DFT results

crystal  space group  case  theory  remark  result
monoclinic ordered Si₀.₅Ge₂.₅N₄  Pm  -  PBEsol  -  lattice constant a 7.973 Å; lattice constant b 3.054 Å; lattice constant c 7.989 Å
orthorhombic CrB (chromium monoboride)  Cmcm  neutral antisite chromium on the boron sublattice, 24-atom supercell, Cr-rich conditions  r2SCAN  -  formation energy 4.19 eV
trigonal AlNbTiC  P3̄m1  substitutional tungsten impurity at the titanium site, 1 of 8 replaced  r2SCAN  doubtful  substitution energy 0.87 eV
tetragonal ordered Mo₀.₂₅W₀.₇₅  I4/mmm  substitutional niobium impurity at the molybdenum site, +1% equibiaxial strain parallel to (001), Nb doping level 25%  PBEsol  -  lattice constant a 4.494 Å; lattice constant c 6.271 Å; mean distance from the doped site to its 8 nearest neighbours 2.751 Å; change in volume per atom 0.428 %
triclinic ordered BaSi₀.₂₅Ge₀.₇₅O₃  P1  -  PBEsol  -  density 4.950 g/cm³; mean distance to the nearest neighbour 1.892 Å; lattice constant a 4.576 Å; lattice constant b 5.671 Å; lattice constant c 12.76 Å; mean distance from Ge to its 4 nearest neighbours 1.771 Å
Cu2Al3  I4/mmm  (101) surface, 10.9 Å film  r2SCAN  -  work function 4.30 eV
Heusler Co₂FeGe  Fm3̄m  (110)-oriented surface, film thickness 6.0 Å  PBEsol  doubtful  density of states within about 0.2 eV of the Fermi level 0.772 states/eV per atom
ordered Hf₀.₅Zr₀.₅SSe  -  free-standing 2D crystal  rSCAN  -  ionization potential 6.07 eV
trigonal Si₂CGe  P3m1  (112̄0)-oriented surface, film thickness 8.5 Å  PBEsol  -  ionization potential 4.54 eV
monoclinic ZnWO₄ (zinc tungstate)  P2/c  neutral tungsten self-interstitial, 24-atom supercell, referenced to the pure elements  r2SCAN  doubtful: it includes the strain energy of another functional's geometry  formation energy 4.13 eV
orthorhombic ordered Zr₀.₂₅Ti₀.₇₅Si₂  Amm2  neutral vacancy on the silicon sublattice (next to 4 Si, 3 Ti and 1 Zr), 36-atom simulation cell  PBEsol  -  density of states within about 0.4 eV of the Fermi level 0.300 states/eV per atom
WS2  -  neutral S vacancy in a sheet, 36-atom cell  PBE  -  ionization potential 5.67 eV